Simulation summary

According to r2SCAN+rVV10, the band of the antisymmetric Al-F stretch of F bonded to two Al (mixed with the motion of the slab's own bonds; skeletal bend at Al bonded to three F and three O; the lower in wavenumber of 2 such; 8 modes per cell) on fluorinated α-Al2O3(0001), with 15.3 bridging F per nm² (supercell cross-section 1.4 nm²) (remark: such values missed their lab check in r2SCAN+rVV10; less sure, as it couples to atoms that were held) has a position of the band's lowest-lying mode in the harmonic approximation of 503 1/cm and an ω_harm (highest mode of the band) of 511 1/cm.
According to ωB97M-V//ωB97X-D3(BJ), gaseous RuF(CO)3 (name: tricarbonylfluororuthenium) (remark: not checked against measurements) has an ionization energy without geometry relaxation of 9.16 eV, an adiabatic ionization energy (AIE) of 8.07 eV, a vertical first electron affinity of 2.15 eV and a vertical detachment energy (VDE) of the anion of 3.36 eV.
According to rev-vdW-DF2//r2SCAN+rVV10, the reaction Si3H8(g) + H* → SiH3* + Si2H6(g) (exchange with a surface group; the two bonds swap partners) at a surface Ge atom on hydrogen-terminated Ge(110) surface (periodic surface cell, 1.36 nm²) (remark: not checked against measurements) has an adsorption energy of the reactant before it reacts (negative values mean binding) of -0.35 eV, an overall reaction energy, from separated reactants to separated products of -0.30 eV, an E(adsorbed products) − E(separated reactants), before desorption of -0.56 eV and an E_des of the gaseous product of 0.26 eV.
At the PBEsol level, zinc blende GaN with Mg on 4.17% of the cation sites and Zr on 4.17% of the cation sites (stress-free, one quasi-random Ga44Mg2Zr2N48 cell) (remark: not checked against measurements) shows an E − E_wz of 25.7 meV per formula unit.
According to r2SCAN, tungsten diffusion via vacancies in RuAl (ruthenium monoaluminide) (space group Pm-3m, no. 221) (substitutional on the Al site, paired with V_Al) has a tungsten Bader net charge in the minimum-energy state of 0.91 e, a magnetic moment of the tungsten atom in the minimum-energy configuration of 0.01 Bohr magnetons, a ground-state relaxation volume of 2.9 Å^3, a shortest W–Ru interatomic distance in the most stable configuration of 2.57 Å and a shortest W–Al interatomic distance in the most stable configuration of 2.99 Å.
At the RPBE//rev-vdW-DF2 level, Ti(NH)F3 adsorbed on N/Ti-terminated TiN(100) (remark: the same calculation in rev-vdW-DF2 missed its lab check) shows a ΔE_f [Ti(s), HF(g), NH3(g), H2(g) reference] of -5.84 eV.
According to HSE06 (relaxed in HSE06), substitutional F at the O site in a-InGaZnO with In:Ga:Zn = 2:3:1 (E_F at the CBM, chemical potentials referenced to ½F2 and ½O2) (remark: a learned potential made the glass; not checked against measurements; some of its traps are shallow in r2SCAN, and may ionise in a larger cell) has a root-mean-square deviation of the formation energy from its site average, charge -1 of 0.70 eV.
At the PBEsol level, LiNbO3 (lithium metaniobate) (space group R3c, no. 161) (LiNbO3-type phase, under pure shear stress on (01-12) along [0-111]) (remark: not checked against measurements) shows an engineering shear strain γ at the ideal shear strength of 15.8 %.
At the optB88-vdW//r2SCAN+rVV10 level, the reaction Ta(NMe2)5 → C10H29N5Ta* + H* (by C-H scission; Ta(NMe2)5 = pentakis(dimethylamido)tantalum) at a full inhibitor layer of acetylacetone (enol) (bound by Hacac → C5H7O2* + ½ H2; 2.7 per nm²) on bare Cu(111) surface (simulation cell cross-section 1.48 nm²) (remark: not checked against measurements; a product has no bond to the surface, and might desorb; the inhibitors move aside, over an unknown barrier) shows a reaction energy from the separated reactants to the adsorbed products of -0.18 eV.
At the r2SCAN+rVV10 level, hydroxylated rutile SnO2(110), with 4.7 terminal OH and 4.7 bridging OH per nm², after replacing 4.7 OH per nm² by F (1.29 nm^2 surface supercell) (remark: sensitive to the slab's thickness) shows a mean net atomic charge (Bader) before modification, surface Sn that gains 1 added F neighbors of 2.60 e, a mean net atomic charge (Bader) after modification, surface Sn with 1 added F neighbors of 2.65 e, a mean Sn–O back-bond length before modification, for back bonds that stay intact, surface Sn bonded to 1 of the added F of 2.078 Å and a mean Sn–O back-bond length after modification, intact back bonds of surface Sn bonded to 1 added F of 2.075 Å.
At the RPBE//rev-vdW-DF2 level, the reaction Ru(PhEt)(chd)* → Ru(cyclo[CH2CHCHCHCHCH])(PhEt)* + H* on Ru(0001) precovered with 5.0 O per nm² (1.59 nm² cell, PhEt: ethylbenzene, chd: 1,3-cyclohexadiene) shows a ΔE_a,app (covered − clean), with gas-phase reference states of 0.73 eV.
At the r2SCAN + a Boltzmann size-effect model level, HfNi2Si2 (space group I4/mmm, no. 139) ((110)-oriented single crystal, current in the (110) plane at 90° to [1-10], completely diffuse boundary scattering at the surfaces) (remark: not checked against measurements; its bulk resistivity comes from a calculation that missed its lab check) shows a 295 K resistivity of a square nanowire, 5 nm × 5 nm cross-section of 21.3 μΩ-cm, a 295 K resistivity of a square nanowire, 10 nm × 10 nm cross-section of 14.7 μΩ-cm and a 295 K resistivity of a square nanowire, 20 nm × 20 nm cross-section of 11.4 μΩ-cm.
According to LDA on r2SCAN+rVV10 geometries, Sr substituting for Hf at the 180° domain wall on (010) in ferroelectric orthorhombic (Pca2_1) HfO2 (tetragonal order reversed and polar layers in registry across the DW (local Pbca structure), defect charge -2, site (0, 0, 0) of the nonpolar reference cell, 1 defect/53 Å² of DW, DW propagation by O displacement across the cation plane) (remark: not checked against measurements; uncorrected for its images' field, which can attract the wall) has a ΔE‡ of the domain-wall step through the defect, easier direction of 0.788 eV, a harder-direction activation barrier for a domain-wall step across the defect of 0.887 eV, an overall barrier to wall passage through the defect, lower-barrier direction of 1.004 eV and an overall energy barrier for the domain wall to pass the defect, harder direction of 1.098 eV.
At the scalar-relativistic LDA level, an isolated pair of neutral Cr and Ag atoms (lowest electronic state found, spin-unrestricted) (remark: unlike r2SCAN's) shows a number of excess majority-spin electrons at a distance of 1.1 Å of 1, a number of excess majority-spin electrons at a distance of 1.2 Å of 1 and a number of excess majority-spin electrons at a distance of 1.3 Å of 3.
According to PBE0-D3(BJ)//ωB97X-D3(BJ), the gas-phase dissociative electron attachment e⁻ + TaCl3(NMe2) → TaCl2(NMe2) + Cl⁻ (remark: not checked against measurements; a ground state's spin is unsure) has a minimum energy thermochemically required for the reaction at 0 K of 1.15 eV.
At the ωB97M-V//r2SCAN+rVV10 level, HBr adsorbed on a free-standing hexagonal BN monolayer (coverage 0.74 × 10¹⁴ cm⁻², molecular state) (remark: not checked against measurements) shows an energy of adsorption, negative when adsorption is favorable of -0.18 eV.
According to HSE06, an In atom (bonded to 3 O at 2.17 to 2.35 Å and 2 P at 2.54 to 2.55 Å; 0.6 Å into the InP from the interface) in a stack of In-terminated InP(001) capped with HfO2 (remark: one small model of the interface) has a net charge on In from ground-state IAO population analysis of 0.81 e.
According to ωB97M-V//r2SCAN+rVV10, the reaction Hf* + 4 F* + 2 HBr(g) → Hf vacancy + HfF2Br2(g) + 2 HF(g) at a top Hf atom (originally bonded to 6 F) on amorphous HfF4 (1.39 nm^2 surface supercell) (remark: r2SCAN+rVV10 missed its lab check on which materials etch; one site of one small amorphous model) has an energy change of the overall reaction per etched atom of 3.42 eV.
At the r2SCAN level, wurtzite AlN:B with 16.7% cation substitution and B columns running along the c axis (Al40B8N48 supercell, cell shape and volume relaxed to zero stress) (remark: not checked against measurements) shows a cell parameter a of 3.025 Å and a lattice parameter c of 4.827 Å.
At the CCSD(T)//ωB97X-D3(BJ) level, the gas-phase dissociative electron attachment e⁻ + SiH(NMe2)2 → SiH(NMe2)⁻ + NMe2 (remark: not checked against measurements) shows a minimum energy thermochemically required for the reaction at 0 K of 2.13 eV.
According to transition-state theory with Eckart tunneling on ωB97M-V//ωB97X-D3(BJ), the gas-phase ligand-exchange reaction SiCl4 + Si2H6 → SiHCl3 + SiH3SiH2Cl (remark: not checked against measurements) has a decadic logarithm of the reaction rate constant in cm³ per molecule per second at 100 °C in the high-pressure limit of -39.5, a decadic logarithm of the reaction rate constant in cm³ per molecule per second at 200 °C in the high-pressure limit of -34.1, a decadic logarithm of the reaction rate constant in cm³ per molecule per second at 300 °C in the high-pressure limit of -30.5 and a decadic logarithm of the reaction rate constant in cm³ per molecule per second at 400 °C in the high-pressure limit of -28.0.
At the PBEsol level, tin substituting for zinc in zincblende zinc monoselenide (q = +2) shows a Sn-Se bond length (4 nearest Se atoms) of 2.57 Å and a k_stretch(Sn–Se) for the 4 nearest Se atoms of 6.7 eV/Å².
According to r2SCAN + Landauer transport, the Si-terminated fluorite CoSi2(111) / about 10 Å of melt-quenched TaN / Si-terminated fluorite CoSi2(111) junction (mean of 3 small samples, listed from the bottom up, close-packed rows parallel, the two leads aligned) (remark: this method missed its lab check on sharp joins of pure metals; a learned potential made the glass) has an AR of 6.00 fΩ m².
According to HSE06 ΔSCF on r2SCAN+rVV10 geometries, an O atom (in Cl3H2HfO3Sn; bonded to Sn and Hf; accepting an H bond from O) of the adsorbed product of the step Sn-O-H* + HfCl4 → Sn-O-HfCl3* + HCl (earlier: SnCl4 binds at O-H and loses Cl as HCl, then H2O replaces the grafted group's Cl with OH, releasing HCl (three times)) on hydroxylated α-cristobalite SiO2(101) (single silanols, 4.9 OH/nm²) (surface coverage 0.61 nm⁻²) (remark: not checked against measurements; the product may have lower forms) has an O 1s BE shift from O with 2 bonded H neighbors in H2O vapor of -3.15 eV.
At the HSE06 level, Ni_W in free-standing monolayer 2H-WSe2 (remark: the spin is unsure; may be a broken-symmetry spin state; such sites, shapes and spins missed their lab check) shows a spin magnetic moment per supercell, charge state 0 of 0.0 Bohr magnetons.
At the rev-vdW-DF2//r2SCAN+rVV10 level, Br2/Si(100)-p(2×2), clean surface with buckled dimers (coverage 0.85 per nm², reacted: split into 2 × Br (on Si), 1 Br-Br bond opened) (remark: the same calculation in r2SCAN+rVV10 missed its lab check) shows an E_ads for reactive adsorption from the gas phase (negative if exothermic) of -4.51 eV.
At the LAK on r2SCAN geometries level, an In atom (bonded to 6 O at 2.10 to 2.28 Å) (the lower in coupling of 2 such) in amorphous indium gallium zinc oxide with an atomic ratio of In:Ga:Zn = 1:1:2 (pristine structure from quench run 6) (remark: such values missed their lab check, which had only other elements; a learned potential made the glass) shows a ¹¹⁵In NMR quadrupolar coupling parameter C_Q of -116 MHz.
According to r2SCAN on HSE06 geometries, Si on N's site in wurtzite GaN (space group P63mc) (charge 0, spin 1/2, about C1 symmetry, nucleus: Si with 4 Ga at 2.22 to 2.31 Å, part of the defect and with the most spin) (remark: the isotropic part lacks core polarization) has a ²⁹Si isotropic hf coupling (A_xx + A_yy + A_zz)/3 of -29.7 MHz and an anisotropic HF interaction constant b for ²⁹Si (defined by A∥ = a + 2b) of -59.4 MHz.
According to r2SCAN with HSE06 band edges, phosphorus substituting for silicon in B20 ruthenium monosilicide (remark: a further charge may be stable; this method missed its lab check) has a highest thermodynamically stable charge state of 1 e and a lowest thermodynamically stable charge state of 0.00 e.
At the ωB97X-D3(BJ) level, gaseous TiCl3(acac) (name: (acetylacetonato)trichlorotitanium) shows a zero-point vibrational energy (ZPVE) of 3.218 eV.
At the LAK on r2SCAN geometries level, an O atom (bonded to 2 Ga and 1 Zn; 3.08 Å from the defect) at interstitial H (charge -1; as a hydroxyl; nearest metals Zn at 2.3 Å, Ga at 2.3 Å, In at 2.6 Å, In at 2.8 Å and In at 2.8 Å) in InGaZnO4 in a low-density amorphous state at 4.75 g/cm³ (remark: such values missed their lab check; a learned potential made the glass; it may ionize in a larger cell; metals trap two of the electrons, and in HSE06 such forms are almost never as stable as charge +1; includes a lasting rearrangement of the glass) shows a ¹⁷O quadrupole coupling constant (C_Q) of 5.73 MHz.
According to optB88-vdW//rev-vdW-DF2, the surface dissociation step SiHCl* + * → SiCl* + H* on Co/Si-terminated CoSi(100) (remark: the same calculation in rev-vdW-DF2 missed its lab check) has an E_a from the adsorbed reactant of 0.28 eV.